Simulation summary

Within PBEsol, intermetallic Ir3Co4 in I4/mmm, tetragonal is found to have a density of electronic states g(E) within roughly 0.2 eV on either side of the Fermi level of 1.254 states/eV per atom, a spin polarisation in the vicinity of the Fermi level of -10.23 %, a shear modulus (VRH average) of 164.8 GPa, a Hill Young's modulus E_H of 412.6 GPa, a C11 of 535.6 GPa and a C12 of 125.6 GPa. A neutral Al-on-P antisite (site 1 of 3) in Ga6Al2P3As5 in Pm (32-atom cell) was studied in DD-r2SCANH (remark: doubtful: the k-mesh, or the interpolation on it, may be too coarse), where its net spin magnetisation per cell equals 0.000 μB and its maximum atom-resolved spin moment equals 0.000 μB.